We ran DFT (r2SCAN) on BaSc2O (No. 115) and found that its density is 3.42 g/cm³, its energy above competing phases is 89 meV/atom, its cohesive energy is 4.75 eV/atom and its states at Fermi level is 0.55 per eV per atom. We ran DFT (r2SCAN) on YHf2Ir2 (I4/mmm) and found that its density is 12.74 g/cm³, its energy above competing phases is 38 meV/atom, its cohesive energy is 7.11 eV/atom and its states at Fermi level is 0.74 per eV per atom. We ran DFT (r2SCAN) on Sc3ON2 (No. 194) and found that its density is 4.36 g/cm³, its energy above competing phases is 65 meV/atom, its cohesive energy is 6.62 eV/atom and its states at Fermi level is 0.19 per eV per atom. We ran DFT (r2SCAN) on CsKAgNbS4 (C2/c) and found that its density is 3.41 g/cm³, its energy above competing phases is -2 meV/atom and its cohesive energy is 4.03 eV/atom. We ran DFT (r2SCAN) on Zr3Ta2Sn3 (P63/mcm) and found that its density is 9.71 g/cm³, its cohesive energy is 5.77 eV/atom and its states at Fermi level is 0.636 per eV per atom. When NaSrSmO3 (No. 44) is calculated with DFT (r2SCAN), the density is 5.51 g/cm³ and the energy above competing phases is 23 meV/atom. We ran DFT (r2SCAN) on NaIrO3 (No. 63) and found that its density is 7.83 g/cm³, its energy above competing phases is -8 meV/atom, its cohesive energy is 4.53 eV/atom and its states at Fermi level is 0.39 per eV per atom. We ran DFT (r2SCAN) on YMgWO5 (No. 55) and found that its density is 6.50 g/cm³, its energy above competing phases is 61 meV/atom and its cohesive energy is 6.47 eV/atom. We ran r2SCAN+rVV10 on sulvanite-type Cu3VTe4 (No. 215) and found that its density is 6.23 g/cm³, its energy above competing phases is -28 meV/atom and its cohesive energy is 3.68 eV/atom. When Sr2Ca4PbSiO2 (No. 139) is calculated with DFT (r2SCAN), the density is 4.29 g/cm³, the energy above competing phases is 58 meV/atom, the cohesive energy is 4.13 eV/atom and the states at Fermi level is 0.01 per eV per atom. When HfGe2N4 (P-3m1) is calculated with DFT (r2SCAN), the density is 7.42 g/cm³, the energy above competing phases is 68 meV/atom and the cohesive energy is 5.42 eV/atom. When Fe2MoSi (No. 225) is calculated with DFT (r2SCAN), the density is 7.98 g/cm³, the cohesive energy is 4.97 eV/atom and the states at Fermi level is 0.70 per eV per atom. We ran DFT (r2SCAN) on MgNb2O6 (P-31m) and found that its density is 4.87 g/cm³, its energy above competing phases is 106 meV/atom and its cohesive energy is 6.38 eV/atom. Experiment gives MgNb2O6 (columbite, Pbcn) a density of 5.04 g/cm³. We ran DFT (r2SCAN) on NiPt4 (No. 12) and found that its density is 19.04 g/cm³, its energy above competing phases is 3 meV/atom, its cohesive energy is 5.56 eV/atom and its states at Fermi level is 0.78 per eV per atom. We ran DFT (r2SCAN) on Mn18Al27Si8 (No. 99) (treated as non-magnetic) and found that its density is 4.84 g/cm³, its cohesive energy is 3.75 eV/atom and its states at Fermi level is 1.04 per eV per atom. We ran DFT (r2SCAN) on SmCoAl (No. 62) and found that its density is 7.04 g/cm³, its energy above competing phases is 74 meV/atom and its states at Fermi level is 0.57 per eV per atom.